Relaxed structures from a DFT study of a vacancy of O next to a vacancy of Si in SiO2 (P3221)

They can include metastable forms and reference structures, such as a clean host or a free molecule. Learned potentials proposed many of the starting structures, and made any amorphous part.

A periodic cell (O95Si47), relaxed in HSE06:
142
Lattice="-12.4556 4.3147 0 -2.4911 -12.9442 0 7.4733 4.3147 10.9336" pbc="T T T"
Si -6.182 -10.591 0.02
Si -11.147 -2.101 0.039
Si -6.182 -2.137 0.068
Si -8.911 2.073 0.27
Si -3.38 -6.423 0.354
O -12.239 -6.18 0.495
O -9.691 -1.761 0.643
O -7.213 -6.217 0.651
O -4.802 -10.285 0.791
O -2.559 -2.472 0.813
O -9.74 -7.033 0.911
O -4.949 -1.567 0.929
O -2.302 -11.093 0.975
O -0.076 -1.856 0.995
O -4.874 1.99 1.032
O -7.515 2.397 0.991
O -7.302 -2.643 1.109
O -4.674 -6.81 1.248
O -12.077 -2.513 1.285
O -2.106 -6.135 1.393
O -10.075 1.761 1.392
Si -11.141 -6.628 1.599
Si -3.659 -10.815 1.797
Si -6.161 -6.576 1.823
Si -8.671 -2.199 1.817
Si -3.77 -2.188 1.829
Si -6.222 2.083 1.884
Si -11.447 2.241 2.145
Si -0.822 -6.707 2.34
O -11.653 -7.896 2.434
O -4.266 -3.552 2.533
O -1.674 0.768 2.492
O -6.66 -7.911 2.575
O -10.889 -5.44 2.639
O -9.255 -3.437 2.634
O -6.441 0.667 2.599
O -1.336 -8.18 2.757
O -6.15 -5.354 2.872
O -8.438 -0.995 2.863
O 1.224 -0.693 2.921
O -3.43 -9.72 2.96
O -3.361 -1.159 2.991
O -6.068 3.241 2.981
O 0.536 -3.116 3.403
Si -10.067 -4.438 3.573
Si -5.231 -4.264 3.616
Si -7.476 0.03 3.647
Si -2.545 0.058 3.646
Si -10.089 4.501 3.621
Si -2.516 -8.659 3.746
Si -7.575 -8.648 3.678
O -0.133 -6.071 3.76
O -0.768 -2.841 3.984
O -3.37 -7.369 4.194
O -3.6 1.066 4.324
O -8.421 1.16 4.3
O -6.199 -3.21 4.353
O 1.59 1.346 4.409
O -8.527 -7.641 4.473
O -11.146 -3.721 4.508
O -9.03 -5.139 4.57
O -9.172 3.663 4.638
O -4.32 -4.987 4.731
O -4.113 3.583 4.741
O -6.564 -0.657 4.781
O -1.562 -0.485 4.809
O -1.865 -9.284 5.078
Si 0.774 -6.648 5.086
Si -3.814 -6.368 5.376
Si -1.077 -1.916 5.377
Si -8.628 2.343 5.373
Si -8.703 -6.411 5.48
Si -6.363 -2.085 5.5
Si -3.713 2.207 5.46
Si 1.256 2.299 5.658
O 2.118 -5.996 5.901
O -7.236 2.675 6.11
O -4.964 -7.097 6.233
O -2.338 -2.52 6.249
O -2.285 2.415 6.156
O -0.235 -6.927 6.305
O -7.364 -6.103 6.303
O -7.727 -2.334 6.328
O 0.223 -1.696 6.302
O -2.626 -5.988 6.382
O -5.01 -2.074 6.389
O 2.748 -2.441 6.467
O 2.594 2.566 6.486
O -7.363 6.183 6.54
O -4.808 1.794 6.573
O 0.181 1.671 6.676
Si -9.148 -1.997 7.039
Si -6.177 -6.694 7.205
Si -3.654 -2.361 7.234
Si -1.431 -6.534 7.303
Si 1.399 -2.206 7.303
Si -1.248 2.038 7.321
Si -6.234 2.129 7.251
Si 3.784 2.069 7.44
O 2.96 -7.663 7.878
O 0.936 -3.627 7.886
O -6.834 0.799 7.919
O -4.115 4.928 8.012
O -3.902 -3.684 8.147
O -1.699 0.725 8.109
O -1.904 -7.774 8.208
O -5.757 -5.536 8.223
O 3.605 -5.127 8.16
O 3.479 0.666 8.17
O -0.961 -5.381 8.308
O -3.462 -1.137 8.278
O -1.194 3.278 8.346
O -6.078 3.253 8.396
O 1.702 -1.197 8.535
O 3.972 3.212 8.551
Si -0.018 -4.29 8.993
Si -7.689 -0.013 9.018
Si 2.378 -8.526 9.114
Si -4.953 -4.47 9.103
Si -2.646 -0.048 9.14
Si -5.097 4.299 9.125
Si -0.274 4.262 9.225
Si 2.656 -0.13 9.311
O -0.963 -3.158 9.627
O -6.025 -3.487 9.789
O -6.694 -1.033 9.765
O -5.952 5.48 9.801
O -3.621 0.998 9.902
O 1.454 -7.542 9.981
O 0.905 -4.952 10.131
O 1.717 0.915 10.099
O 0.752 3.392 10.102
O 5.968 3.721 10.098
O 4.289 -3.319 10.205
O -1.231 5.137 10.195
O -4.235 -5.248 10.317
O -1.701 -0.731 10.254
O -4.244 3.537 10.258
O 3.682 -0.822 10.368
Si -6.197 -2.202 10.742
Si -1.151 -2.124 10.842
Si 6.186 2.313 10.885

A periodic cell (O95Si47, charge -1, net moment 1 μB), relaxed in HSE06:
142
Lattice="-12.4556 4.3147 0 -2.4911 -12.9442 0 7.4733 4.3147 10.9336" pbc="T T T"
Si -6.145 -10.654 0.044
Si -6.081 -2.1 0.084
Si -11.119 -2.022 0.065
Si -8.694 2.151 0.079
Si -3.353 -6.395 0.371
O -12.221 -6.163 0.509
O -4.723 -10.363 0.738
O -7.22 -6.203 0.673
O -9.649 -1.709 0.652
O -7.253 2.497 0.724
O -12.24 2.641 0.658
O -2.321 -2.379 0.916
O -4.784 -1.612 0.893
O -9.74 -6.993 1.008
O -2.239 -11.113 1.071
O -7.225 -2.527 1.135
O -4.72 1.816 1.146
O -4.667 -6.79 1.238
O -9.811 1.832 1.181
O -12.057 -2.468 1.287
O -2.093 -6.114 1.41
Si -11.178 -6.644 1.653
Si -3.629 -10.828 1.83
Si -6.144 -6.537 1.832
Si -8.648 -2.215 1.812
Si -3.618 -2.194 1.846
Si -6.16 2.058 1.81
Si -11.293 2.059 1.869
O -11.739 -7.947 2.401
Si -0.796 -6.656 2.35
O -9.207 -3.564 2.481
O -4.149 -3.564 2.528
O -6.652 0.685 2.468
O -6.639 -7.863 2.606
O 0.605 -3.577 2.553
O -1.636 0.78 2.561
O -10.974 -5.476 2.735
O -1.316 -8.143 2.752
O -3.448 -9.659 2.927
O -6.098 -5.291 2.855
O 1.325 -1.043 2.939
O -6.01 3.208 2.923
O -3.337 -1.154 3.029
O -8.502 -1.096 2.963
Si -10.029 -4.454 3.533
Si -5.145 -4.232 3.614
Si -7.568 0.041 3.618
Si -10.139 4.34 3.576
Si -7.54 -8.682 3.661
Si -2.478 -8.662 3.738
Si -2.454 -0.002 3.712
O -0.115 -6.072 3.763
O -3.313 -7.391 4.271
O -8.496 1.146 4.322
O 1.435 1.151 4.324
O -6.087 -3.147 4.351
O -3.507 0.986 4.435
O -8.517 -7.732 4.498
O -8.99 -5.205 4.495
O -10.973 -3.602 4.489
O -0.832 -3.25 4.582
O -4.284 -4.999 4.738
O -6.55 -0.583 4.698
O -4.054 3.526 4.683
O -9.134 3.679 4.656
O -1.433 -0.597 4.789
O -1.814 -9.397 5.005
Si 0.836 -6.564 5.051
Si -8.663 -6.448 5.446
Si -3.748 -6.349 5.42
Si -8.686 2.327 5.401
Si -6.357 -1.992 5.454
Si -1.109 -2.013 5.543
Si -3.673 2.189 5.486
Si 1.236 2.147 5.568
O 2.136 -5.868 5.891
O -7.296 -6.122 6.216
O -7.743 -2.265 6.241
O -2.274 2.46 6.224
O -7.288 2.61 6.158
O -4.882 -7.056 6.32
O -0.15 -6.912 6.272
O 2.631 2.361 6.323
O -2.551 -5.956 6.408
O -5.083 -1.871 6.423
O 2.659 -2.429 6.471
O -2.436 -2.335 6.466
O 0.118 -1.628 6.57
O 0.18 1.591 6.647
O -4.812 1.822 6.568
O -7.292 6.193 6.551
Si -9.14 -1.931 7.001
Si -6.169 -6.697 7.207
Si -1.339 -6.544 7.278
Si -3.783 -2.233 7.318
Si -1.223 1.97 7.336
Si -6.234 2.107 7.27
Si 1.364 -2.198 7.401
Si 3.799 2.049 7.375
O 2.963 -7.619 7.803
O 0.977 -3.627 8.043
O -6.766 0.76 7.96
O -4.141 4.901 7.953
O -1.771 -7.881 8.063
O -4.091 -3.636 8.053
O -1.757 0.659 8.081
O 3.632 -5.104 8.161
O 3.532 0.696 8.207
O -5.871 -5.557 8.29
O -0.895 -5.444 8.357
O -6.079 3.23 8.417
O -1.056 3.162 8.403
O 3.895 3.293 8.39
O -3.645 -1.098 8.468
O 1.788 -1.21 8.619
Si 2.345 -8.502 9.009
Si -7.671 -0.012 9.047
Si -5.013 -4.457 9.081
Si -0.025 -4.316 9.088
Si -5.102 4.307 9.108
Si -2.682 -0.036 9.193
Si -0.119 4.23 9.154
Si 2.711 -0.105 9.347
O -1.013 -3.207 9.708
O -5.979 5.489 9.745
O -6.735 -1.056 9.832
O 1.436 -7.514 9.891
O -6.049 -3.515 9.866
O -3.581 1.073 9.94
O 5.921 3.722 9.977
O -1.063 5.2 10.019
O -4.06 -5.172 10.148
O 1.736 0.926 10.113
O 0.912 3.449 10.109
O 4.308 -3.28 10.203
O -4.214 3.598 10.249
O 0.837 -4.975 10.282
O -1.708 -0.74 10.272
O 3.743 -0.763 10.419
Si -6.19 -2.214 10.796
Si 6.313 2.378 10.816
Si -1.172 -2.127 10.89

A periodic cell (O95Si47, charge -2), relaxed in HSE06:
142
Lattice="-12.4556 4.3147 0 -2.4911 -12.9442 0 7.4733 4.3147 10.9336" pbc="T T T"
Si -6.176 -10.878 0.146
Si -8.652 -6.432 0.073
Si -6.149 -1.998 0.104
Si -3.427 -6.276 0.271
O -12.184 2.68 0.526
O -12.271 -6.111 0.585
O -9.691 -1.84 0.605
O -7.191 2.568 0.58
O -7.221 -6.187 0.78
O -4.779 -10.711 0.923
O -2.31 -2.296 0.894
O -4.804 -1.596 0.873
O -9.715 1.842 1.03
O -2.234 -11.177 1.154
O -4.658 -6.802 1.183
O -9.777 -6.7 1.193
O -2.158 -5.94 1.235
O -12.18 -2.491 1.163
O -7.243 -2.52 1.16
O -4.802 1.681 1.237
Si -11.232 1.954 1.701
Si -11.253 -6.439 1.808
Si -8.698 -2.252 1.807
Si -3.62 -2.148 1.813
Si -6.238 2.146 1.795
Si -6.092 -6.565 1.869
Si -3.6 -11.005 1.985
Si -0.937 -6.557 2.204
O -11.791 0.622 2.212
O -9.181 -3.604 2.523
O -4.149 -3.507 2.53
O -1.567 -8.031 2.562
O -6.473 -7.934 2.63
O -11.69 -7.794 2.561
O -6.88 0.899 2.551
O -11.224 -5.197 2.839
O 1.453 -1.12 2.781
O -1.356 0.591 2.831
O -6.073 3.408 2.789
O -6.008 -5.344 2.916
O -8.574 -1.076 2.899
O -3.511 -9.737 2.985
O -3.367 -1.074 2.977
Si -7.459 -8.721 3.634
O -0.462 -5.904 3.596
Si -10.241 -4.155 3.631
Si -5.092 -4.227 3.634
Si -7.684 0.037 3.633
Si -10.132 4.267 3.551
Si -2.53 -8.652 3.681
Si -2.189 -0.377 3.83
O -10.991 -2.933 4.313
O 1.347 0.984 4.332
O -3.385 -7.481 4.391
O -6.106 -3.224 4.397
O -4.09 3.124 4.441
O -8.223 -7.617 4.529
O -1.263 -1.554 4.456
O -8.66 0.973 4.496
O -9.363 -5.122 4.63
O -6.543 -0.632 4.564
O -4.122 -4.96 4.697
O -9.166 3.564 4.654
O -1.675 -9.411 4.814
O -2.982 0.62 4.861
Si 0.571 -5.878 4.995
O -0.169 -4.143 5.332
Si -8.752 -6.375 5.43
Si -6.366 -1.988 5.425
Si -3.814 -6.351 5.457
Si -3.57 2.001 5.486
Si 1.216 2.119 5.457
Si -8.737 2.249 5.474
Si -0.899 -2.72 5.601
O 2.062 -5.574 6.014
O -0.256 -6.708 6.138
O -7.265 2.489 6.101
O -5.146 -6.881 6.187
O -7.763 -2.151 6.242
O 2.595 2.311 6.239
O -7.524 -5.871 6.35
O -2.387 -2.793 6.346
O -4.995 -1.86 6.286
O -2.359 2.653 6.327
O -7.363 5.963 6.434
O -4.791 1.67 6.487
O 0.085 1.663 6.505
O -2.733 -6.073 6.607
O 0.078 -1.872 6.618
O 2.688 -2.38 6.669
Si -9.206 -1.798 6.989
Si -6.338 -6.553 7.209
Si -3.709 -2.35 7.163
Si -6.193 2.013 7.208
Si -1.328 -6.49 7.283
Si 3.773 2.001 7.275
Si -1.224 2.09 7.326
Si 1.341 -2.234 7.541
O 2.906 -7.498 7.811
O -4.264 4.99 7.878
O -4.212 -3.645 7.964
O -6.673 0.677 7.959
O -1.519 -7.894 8.071
O -1.716 0.781 8.097
O 3.637 -5.042 8.2
O -3.41 -1.173 8.239
O 3.453 0.708 8.174
O 3.947 3.298 8.203
O -6.06 3.181 8.307
O -5.945 -5.53 8.376
O -0.901 -5.384 8.377
O 1.033 -3.579 8.368
O -0.923 3.258 8.373
O 1.596 -1.074 8.641
Si 2.357 -8.526 8.932
Si -5.108 4.255 9.042
Si -5.093 -4.369 9.084
Si -2.599 -0.09 9.112
Si -7.678 0.05 9.058
Si -0.032 4.359 9.121
Si -0.015 -4.391 9.273
Si 2.56 0.016 9.32
O -1.023 5.453 9.746
O -6.097 -3.354 9.817
O 5.957 3.623 9.813
O -6.003 5.343 9.808
O -3.589 0.889 9.931
O 1.415 -7.712 9.963
O -1.035 -3.387 10.022
O 4.256 -3.08 10.039
O -6.846 -0.924 10.032
O 1.61 1.132 9.987
O -4.126 3.459 10.038
O -1.596 -0.824 10.143
O -4.085 -4.969 10.169
O 0.817 3.641 10.283
O 0.866 -5.181 10.373
O 3.543 -0.617 10.438
Si 6.349 2.342 10.76
Si -6.238 -2.148 10.872
Si -3.682 2.186 10.922
Si -1.179 6.596 10.881

A periodic cell (O95Si47), relaxed in DD-r2SCAN (41.7% exact exchange):
142
Lattice="-12.2604 4.2471 0 -2.4521 -12.7414 0 7.3562 4.2471 10.7833" pbc="T T T"
Si -6.06 -10.357 0.044
Si -10.948 -2.01 0.031
Si -6.047 -2.007 0.051
Si -8.746 2.104 0.278
Si -3.332 -6.247 0.356
O -11.988 -6.062 0.468
O -7.06 -6.089 0.593
O -9.487 -1.7 0.606
O -4.64 -10.09 0.725
O -4.76 -1.509 0.844
O -9.535 -6.931 0.903
O -2.405 -2.42 0.904
O 0.04 -1.762 0.909
O -7.309 2.398 0.901
O -2.192 -10.925 1.025
O -7.105 -2.505 1.14
O -4.698 1.982 1.125
O -4.578 -6.686 1.271
O -11.843 -2.436 1.283
O -2.049 -5.967 1.356
O -9.837 1.769 1.442
Si -10.937 -6.564 1.577
Si -3.57 -10.64 1.781
Si -6.073 -6.476 1.794
Si -8.512 -2.163 1.793
Si -3.676 -2.149 1.822
Si -6.098 2.034 1.866
Si -11.24 2.211 2.125
O -11.505 -7.843 2.334
Si -0.799 -6.549 2.302
O -1.677 0.753 2.428
O -6.609 -7.811 2.496
O -9.087 -3.467 2.484
O -4.232 -3.504 2.471
O -6.407 0.602 2.483
O -1.322 -8.015 2.69
O -10.694 -5.459 2.689
O -6.101 -5.283 2.859
O -8.373 -1.025 2.913
O -3.378 -9.566 2.955
O -3.352 -1.138 3.014
O 1.175 -0.719 2.993
O -5.999 3.128 3.021
O 0.471 -3.111 3.29
Si -9.889 -4.369 3.511
Si -7.5 -8.495 3.638
Si -5.201 -4.17 3.563
Si -7.406 0.052 3.596
Si -2.529 0.09 3.607
Si -9.944 4.462 3.581
Si -2.478 -8.476 3.692
O -0.168 -5.911 3.722
O -0.775 -2.742 3.881
O -3.325 -7.183 4.105
O -6.145 -3.08 4.245
O -8.303 1.235 4.191
O -3.551 1.133 4.255
O 1.553 1.419 4.286
O -8.459 -7.454 4.357
O -10.966 -3.583 4.356
O -8.874 -4.962 4.578
O -9.019 3.712 4.643
O -4.324 -4.859 4.71
O -6.488 -0.561 4.749
O -4.073 3.621 4.737
O -1.545 -0.43 4.763
O -1.818 -9.049 5.03
Si 0.769 -6.488 4.999
Si -3.713 -6.202 5.307
Si -1.045 -1.859 5.284
Si -8.456 2.373 5.303
Si -8.513 -6.261 5.409
Si -6.269 -1.996 5.42
Si -3.623 2.246 5.405
Si 1.285 2.336 5.564
O 2.1 -5.84 5.793
O -2.175 2.433 6.037
O -7.048 2.662 6
O -7.104 -6.026 6.101
O -0.175 -6.819 6.241
O -2.477 -5.777 6.211
O -2.272 -2.467 6.171
O 0.27 -1.673 6.168
O -4.731 -6.978 6.262
O -7.597 -2.262 6.269
O -4.911 -2.016 6.267
O 2.666 2.556 6.308
O 2.774 -2.373 6.416
O -4.658 1.81 6.549
O 0.261 1.707 6.617
O -7.112 6.146 6.558
Si -9.02 -1.937 6.944
Si -6.026 -6.615 7.111
Si -3.589 -2.33 7.127
Si -1.388 -6.407 7.187
Si 1.404 -2.171 7.199
Si -1.191 2.004 7.216
Si -6.106 2.101 7.169
Si 3.772 2.056 7.34
O 2.871 -7.542 7.736
O 0.936 -3.588 7.757
O -6.727 0.766 7.77
O -4.083 4.806 7.844
O -1.679 0.664 7.912
O -1.968 -7.646 8.002
O -3.861 -3.668 7.985
O 3.419 0.65 8.012
O 3.518 -5.037 8.086
O -5.714 -5.495 8.193
O -3.43 -1.148 8.205
O -0.927 -5.329 8.258
O -6.015 3.18 8.348
O -1.192 3.165 8.315
O 1.652 -1.174 8.436
O 3.865 3.167 8.482
Si -0.022 -4.188 8.88
Si -7.589 0.03 8.901
Si 2.294 -8.349 8.996
Si -4.903 -4.382 8.984
Si -2.619 -0.022 8.997
Si -5.039 4.26 9.003
Si -0.309 4.239 9.095
Si 2.58 -0.078 9.17
O -0.964 -3.02 9.419
O -5.951 -3.353 9.599
O -5.87 5.474 9.62
O -6.614 -0.932 9.714
O -3.562 1.067 9.709
O 1.384 -7.323 9.801
O 1.641 1.007 9.874
O 4.197 -3.154 10.016
O 0.753 3.483 10.012
O 5.831 3.741 10.002
O -1.265 5.141 10.013
O 0.853 -4.77 10.082
O -1.697 -0.651 10.146
O -4.192 -5.069 10.237
O -4.18 3.568 10.158
O 3.57 -0.705 10.279
Si -6.075 -2.125 10.609
Si -1.12 -2.043 10.67
Si 6.127 2.337 10.741

A periodic cell (O95Si47, charge -2), relaxed in DD-r2SCAN (41.7% exact exchange):
142
Lattice="-12.2604 4.2471 0 -2.4521 -12.7414 0 7.3562 4.2471 10.7833" pbc="T T T"
Si -8.534 -6.314 0.062
Si -6.065 -1.909 0.088
Si -6.084 -10.668 0.159
Si -3.386 -6.11 0.251
O -12.051 -6.007 0.53
O -11.953 2.641 0.527
O -7.032 2.557 0.531
O -9.504 -1.793 0.575
O -7.093 -6.098 0.721
O -4.684 -1.549 0.781
O -4.66 -10.529 0.858
O -2.229 -2.248 0.944
O -11.961 -2.441 1.147
O -9.51 1.849 1.081
O -2.155 -11.012 1.173
O -4.565 -6.669 1.189
O -9.61 -6.607 1.208
O -2.103 -5.79 1.174
O -7.089 -2.449 1.186
O -4.689 1.681 1.289
Si -11.037 1.903 1.701
Si -6.01 -6.483 1.832
Si -11.09 -6.351 1.776
Si -8.557 -2.225 1.791
Si -3.58 -2.126 1.776
Si -6.149 2.106 1.774
Si -3.537 -10.845 1.953
Si -0.927 -6.434 2.15
O -11.58 0.55 2.137
O -9.052 -3.589 2.443
O -4.154 -3.481 2.429
O -6.826 0.841 2.44
O -6.406 -7.859 2.542
O -1.578 -7.9 2.462
O -11.569 -7.694 2.498
O -1.384 0.545 2.748
O -11.088 -5.134 2.817
O 1.393 -1.156 2.829
O -6.041 3.321 2.812
O -5.978 -5.299 2.907
O -8.478 -1.097 2.92
O -3.475 -9.606 2.968
O -3.386 -1.093 2.974
Si -10.028 4.218 3.532
Si -7.36 -8.601 3.59
Si -2.516 -8.484 3.604
O -0.504 -5.821 3.556
Si -10.098 -4.091 3.568
Si -5.084 -4.145 3.561
Si -7.61 0.06 3.578
Si -2.186 -0.4 3.77
O -10.811 -2.849 4.213
O -3.367 -7.297 4.262
O -6.075 -3.107 4.272
O 1.258 1.025 4.263
O -1.255 -1.573 4.356
O -8.563 1.045 4.388
O -4.025 3.06 4.385
O -8.067 -7.476 4.475
O -6.474 -0.539 4.541
O -9.236 -5.029 4.581
O -4.125 -4.817 4.654
O -9.061 3.593 4.666
O -1.667 -9.187 4.76
O -2.921 0.591 4.819
Si 0.558 -5.766 4.92
O -0.145 -4.099 5.25
Si -6.283 -1.915 5.341
Si -8.581 -6.243 5.371
Si -3.758 -6.205 5.362
Si -3.478 1.974 5.429
Si 1.228 2.16 5.385
Si -8.589 2.266 5.415
Si -0.87 -2.688 5.507
O 2.033 -5.456 5.91
O 2.664 2.327 6.038
O -7.101 2.467 5.984
O -5.02 -6.781 6.147
O -0.212 -6.627 6.069
O -7.342 -5.71 6.235
O -7.645 -2.097 6.179
O -4.9 -1.834 6.159
O -2.237 2.628 6.198
O -2.321 -2.761 6.282
O -7.162 5.889 6.426
O -2.646 -5.922 6.455
O 0.123 -1.832 6.472
O -4.656 1.674 6.471
O 0.202 1.736 6.533
O 2.705 -2.329 6.64
Si -9.086 -1.763 6.896
Si -6.232 -6.455 7.119
Si -3.659 -2.344 7.058
Si -6.085 1.976 7.122
Si -1.31 -6.426 7.169
Si 3.728 1.969 7.163
Si -1.179 2.056 7.253
Si 1.326 -2.211 7.443
O 2.815 -7.398 7.678
O -4.272 4.887 7.7
O -4.193 -3.647 7.803
O -6.599 0.635 7.811
O -1.597 -7.837 7.887
O -1.703 0.705 7.899
O 3.316 0.666 7.983
O 3.531 -4.974 8.124
O 0.974 -3.563 8.207
O -3.394 -1.204 8.163
O 3.851 3.209 8.155
O -5.872 -5.509 8.345
O -0.901 -5.385 8.316
O -6.014 3.099 8.257
O -1.01 3.157 8.386
O 1.512 -1.086 8.573
Si 2.278 -8.377 8.826
Si -7.599 0.079 8.935
Si -5.067 4.207 8.914
Si -5.054 -4.292 8.97
Si -2.588 -0.083 8.966
Si -0.109 4.309 9.012
Si -0.055 -4.328 9.149
Si 2.453 0.048 9.176
O -6.052 -3.238 9.621
O -5.936 5.32 9.646
O -1.056 5.456 9.576
O -3.546 0.949 9.727
O 5.841 3.633 9.738
O 1.329 -7.533 9.805
O -1.077 -3.295 9.825
O 4.15 -2.942 9.845
O 1.515 1.194 9.779
O -4.063 3.483 9.918
O -6.788 -0.841 9.958
O -1.611 -0.76 10.039
O -4.061 -4.802 10.098
O 0.754 3.677 10.196
O 0.815 -5.035 10.293
O 3.432 -0.52 10.317
Si 6.26 2.343 10.634
Si -6.148 -2.082 10.717
Si -1.155 6.555 10.744
Si -3.611 2.2 10.758

A periodic cell (O95Si47), relaxed in r2SCAN:
142
Lattice="-12.2978 4.2601 0 -2.4596 -12.7802 0 7.3787 4.2601 10.8319" pbc="T T T"
Si -6.076 -10.384 0.047
Si -10.979 -2.012 0.029
Si -6.055 -1.987 0.048
Si -8.754 2.135 0.262
Si -3.348 -6.232 0.354
O -11.994 -6.085 0.476
O -7.052 -6.085 0.571
O -9.495 -1.704 0.59
O -4.621 -10.119 0.692
O -4.721 -1.52 0.81
O -7.279 2.426 0.839
O -9.527 -6.966 0.932
O 0.106 -1.744 0.859
O -2.349 -2.441 0.966
O -2.168 -10.984 1.066
O -7.091 -2.494 1.175
O -4.666 1.954 1.177
O -4.575 -6.717 1.298
O -2.042 -5.943 1.345
O -11.86 -2.467 1.301
O -9.816 1.771 1.465
Si -10.951 -6.614 1.601
Si -3.579 -10.69 1.789
Si -6.091 -6.504 1.802
Si -8.535 -2.184 1.802
Si -3.67 -2.176 1.839
Si -6.11 2.022 1.865
Si -11.251 2.211 2.12
O -11.524 -7.924 2.337
Si -0.805 -6.561 2.31
O -1.703 0.721 2.411
O -6.645 -7.864 2.477
O -4.24 -3.553 2.465
O -9.098 -3.533 2.452
O -6.473 0.571 2.45
O -1.354 -8.04 2.68
O -10.733 -5.525 2.754
O -6.147 -5.319 2.898
O -3.421 -9.616 2.989
O -8.452 -1.055 2.96
O 1.161 -0.737 3.031
O -3.402 -1.163 3.065
O -6.041 3.107 3.053
O 0.487 -3.171 3.265
Si -9.909 -4.394 3.53
Si -7.542 -8.527 3.649
Si -5.23 -4.186 3.583
Si -7.469 0.055 3.605
Si -2.553 0.084 3.626
Si -9.981 4.472 3.605
Si -2.512 -8.497 3.708
O -0.191 -5.91 3.749
O -0.808 -2.754 3.86
O -3.382 -7.198 4.112
O -6.182 -3.062 4.233
O -8.369 1.264 4.186
O -8.521 -7.467 4.347
O -11.002 -3.579 4.349
O -3.576 1.153 4.266
O 1.537 1.453 4.263
O -8.885 -4.945 4.634
O -9.065 3.754 4.72
O -4.359 -4.852 4.769
O -6.527 -0.523 4.779
O -1.549 -0.419 4.794
O -4.089 3.662 4.776
Si 0.781 -6.491 5.019
O -1.828 -9.044 5.065
Si -3.718 -6.209 5.345
Si -1.037 -1.87 5.297
Si -8.481 2.387 5.341
Si -8.524 -6.28 5.434
Si -6.286 -1.98 5.432
Si -3.621 2.27 5.434
Si 1.301 2.36 5.574
O 2.132 -5.829 5.801
O -2.148 2.464 6.047
O -7.042 2.671 6.011
O -7.078 -6.064 6.088
O -2.435 -5.767 6.2
O -2.258 -2.495 6.207
O 0.303 -1.681 6.169
O -0.13 -6.845 6.299
O -7.599 -2.28 6.318
O -4.904 -1.99 6.263
O 2.718 2.579 6.287
O -4.689 -7 6.362
O 2.816 -2.408 6.486
O -4.638 1.814 6.607
O -7.09 6.152 6.623
O 0.298 1.707 6.659
Si -9.041 -1.948 6.978
Si -6.037 -6.654 7.16
Si -1.382 -6.433 7.215
Si -3.598 -2.35 7.152
Si 1.412 -2.201 7.239
Si -1.179 1.994 7.246
Si -6.114 2.093 7.205
Si 3.791 2.052 7.364
O 2.867 -7.593 7.744
O 0.924 -3.638 7.778
O -6.733 0.729 7.782
O -1.685 0.623 7.905
O -4.102 4.779 7.863
O -1.987 -7.706 7.985
O -3.897 -3.72 7.978
O 3.409 0.625 8.013
O 3.518 -5.069 8.154
O -5.796 -5.531 8.281
O -0.965 -5.37 8.342
O -3.458 -1.183 8.272
O -1.201 3.129 8.393
O -6.062 3.164 8.416
O 1.624 -1.2 8.499
O 3.846 3.156 8.538
Si -0.045 -4.203 8.933
Si -7.614 0.04 8.949
Si 2.277 -8.376 9.031
Si -4.949 -4.389 9.021
Si -2.633 -0.024 9.031
Si -5.072 4.268 9.05
Si -0.317 4.255 9.129
Si 2.555 -0.067 9.204
O -0.991 -3.001 9.436
O -5.996 -3.322 9.61
O -5.917 5.505 9.638
O -3.591 1.091 9.72
O 1.347 -7.325 9.812
O -6.628 -0.879 9.827
O 1.592 1.044 9.868
O 4.183 -3.109 10.023
O -1.299 5.189 10.013
O 0.767 3.559 10.093
O 5.833 3.778 10.066
O 0.828 -4.756 10.171
O -1.705 -0.62 10.216
O -4.205 3.606 10.238
O -4.214 -5.034 10.303
O 3.551 -0.649 10.355
Si -6.083 -2.118 10.676
Si -1.116 -2.032 10.718
Si 6.161 2.357 10.79
